Calculated properties

crystal & symmetry & system & theory & remark & result & measured \\
\hline
hexagonal tungsten silicide & - & strontium-on-tungsten substitution, site fraction 1/9 & AM05 & - & computed E$_{gap}$ (HOMO-LUMO) 0.000 eV & - \\
Rh2NiInB & P4/mmm & neutral In-on-Rh antisite, 30-atom cell, from the pure elements & optB88-vdW & doubtful: it includes the strain energy of another functional's geometry & formation enthalpy 3.52 eV & - \\
CaCu2Ge & P63/mmc & (10-10) surface, 3.6 Å film & HSEsol & doubtful: it includes the strain energy of another functional's geometry & E$_{surf}$ 1.32 J m⁻² & - \\
NiO & Fm-3m & - & DFT (PBEsol) & not the ground state & near-Fermi-level density of states (DOS, window half-width ≈ 0.4 eV) 0.904 states/eV per atom; largest atomic spin magnetic moment 0.806 μ_B & ordered moment 2 μB (for Ni, bulk) \\
TbCoO3 & Pnma & - & DFT (PBEsol) & - & computed bandgap energy 0.00 eV & - \\
In$_{2}$Cu$_{6}$Au & C2/m, No. 12 & - & HSE06 hybrid DFT & - & computed bandgap energy 0.00 eV & - \\
ordered Zr$_{0.5}$Ti$_{0.5}$S$_{2}$ & P2/m, No. 10 & atomically thin sheet, 2 monolayers & r2SCAN meta-GGA & - & electron band mass 0.49 m₀ & - \\
IrV$_{5}$ & Cmmm, No. 65 & - & r2SCAN+SOC & - & near-Fermi-level density of states (DOS, window half-width ≈ 0.2 eV) 0.729 states/eV per atom & - \\
Pd & Fm-3m & Ge substituting for Pd, 1 in 27 & r2SCAN-L & doubtful: it includes the strain energy of another functional's geometry & energy of substitution -1.48 eV & - \\
AlFe$_{4}$W & F$\bar{4}$3m, No. 216 & neutral aluminum-on-iron antisite defect, 24-atom supercell, referenced to the pure elements & r2SCAN meta-GGA & - & formation enthalpy -0.42 eV & - \\
Nb$_{2}$CSe$_{2}$ & P$\bar{3}$m1, No. 164 & atomically thin sheet, 2 monolayers & r2SCAN+D3(BJ) & - & workfunction 5.22 eV & - \\
NiV2Se6 & C2/m & Ti substituting for V, 1 in 6 & r2SCAN+D3(BJ) & - & energy of substitution -1.05 eV & - \\
Zn$_{2}$CdSe$_{2}$Te & Cm, No. 8 & neutral zinc vacancy defect (site 3 of 4), 36-atom supercell, referenced to the pure elements & HSE06 hybrid DFT & doubtful: it includes the strain energy of another functional's geometry & formation enthalpy 4.02 eV & - \\
Al$_{5}$InPAs$_{5}$ & P3m1, No. 156 & - & HISS & - & computed largest energy gap near the Fermi level 1.990 eV; computed E$_{gap}$ (HOMO-LUMO) 1.990 eV & - \\
CaCo4In6 & I-42m & (001) surface, 4.8 Å film & HSE06 hybrid DFT & - & workfunction 4.07 eV & - \\
Sn$_{2}$GaInSr$_{2}$Ba & Imm2, No. 44 & - & r2SCAN meta-GGA & - & avg. distance from Sr to its 7 NNs 3.595 Å & - \\
D022 NbAl3 & I4/mmm & (100) surface, 5.7 Å film & DFT (PBEsol) & - & E$_{surf}$ 2.20 J m⁻² & - \\
Al$_{2}$BP$_{2}$As & P3m1, No. 156 & - & HSE06 hybrid DFT & - & computed largest energy gap near the Fermi level 1.976 eV; computed E$_{gap}$ (HOMO-LUMO) 1.976 eV & - \\
BiCuMg$_{14}$ & P$\bar{6}$m2, No. 187 & aluminum-on-magnesium substitution (next to 12 Mg), with 2.38% aluminum & r2SCAN+D3(BJ) & - & near-Fermi-level density of states (DOS, window half-width ≈ 0.4 eV) 0.339 states/eV per atom & - \\
NiCoIr$_{2}$ & I4/mmm, No. 139 & - & DFT (PBEsol) & - & near-Fermi-level density of states (DOS, window half-width ≈ 0.4 eV) 1.441 states/eV per atom; spin polarization around the Fermi energy -13.18 %; modulus of rigidity (Hill average) 166.1 GPa; isotropic Young's modulus in the Voigt–Reuss–Hill (VRH) scheme 422.1 GPa; c$_{11}$ 503.5 GPa; c$_{12}$ 225.2 GPa & - \\
Ag$_{2}$W$_{3}$(001) surface & C2/m, No. 12 & film 7.9 angstroms in thickness & DFT (PBEsol) & - & nearest-neighbor distance averaged over all atoms 2.580 Å; film thickness t from the outermost nuclear positions 7.229 Å; separation of the closest pair of atoms 2.448 Å & - \\
ZnNa$_{2}$Cl$_{2}$Br$_{2}$ & Cmmm, No. 65 & - & DFT (PBEsol) & - & cell volume per atom 25.0 Å^3/atom & - \\
ordered LaP$_{0.2}$As$_{0.8}$(100) surface & Immm, No. 71 & film 6.5 angstroms in thickness & DFT-LDA & - & computed bandgap energy 0.00 eV & - \\
Ru$_{4}$NdSb$_{12}$ & Im$\bar{3}$, No. 204 & palladium-on-ruthenium substitution, with 25% palladium & DFT (PBEsol) & - & unit-cell parameter a 9.296 Å; average bond length at the dopant site (6 nearest neighbors) 2.661 Å; relative change in mean atomic volume 1.147 % & - \\
BaSiTe3 & P-1 & - & DFT-LDA & - & computed bandgap energy 1.02 eV & - \\
SnBaS$_{3}$(010) surface & Pnma, No. 62 & film 3.9 angstroms in thickness & r2SCAN+D3(BJ) & - & computed bandgap energy 3.04 eV & - \\
YAlCO & R-3m & - & r2SCAN meta-GGA & - & unit-cell parameter a 3.459 Å; cell length c 30.95 Å & - \\
HfTiGe2O8 & Imm2 & neutral O vacancy (site 2 of 4), 24-atom cell, from the pure elements & DFT-LDA & doubtful: it includes the strain energy of another functional's geometry & formation enthalpy 4.78 eV & - \\
ScMnRh2 & Fm-3m & (110) surface, 4.4 Å film & r2SCAN meta-GGA & - & net magnetic moment μ 1.07 μB per atom & - \\
Al$_{4}$In$_{4}$N$_{2}$As$_{3}$P$_{3}$ & Cm, No. 8 & - & DFT (PBEsol) & - & excess enthalpy over a mechanical mixture of Amm2 In$_{2}$Al$_{2}$NAs$_{3}$ and Amm2 In$_{2}$Al$_{2}$NP$_{3}$ 6.057 meV atom⁻¹ & - \\
Mo$_{2}$LaSi$_{2}$C & P4/mmm, No. 123 & germanium-on-silicon substitution, site fraction 1/8 & DFT-LDA & - & near-Fermi-level density of states (DOS, window half-width ≈ 0.4 eV) 0.534 states/eV per atom & - \\
Al$_{5}$P$_{2}$As$_{2}$Sb & Cm, No. 8 & tellurium-on-phosphorus substitution (site 1 of 2), site fraction 1/10 & MGGAC & - & computed largest energy gap near the Fermi level 1.622 eV; computed E$_{gap}$ (HOMO-LUMO) 0.000 eV & - \\